{"compound": "tetragonal Al1 Ta1", "space_group": "P4/mmm", "method": "PBEsol", "energy of formation [eV per atom]": -0.22, "measured": "Al1 Ta1 (phase not stated): formation enthalpy = -19.2 kcal/mol, or -0.416 eV/atom (298 K)"}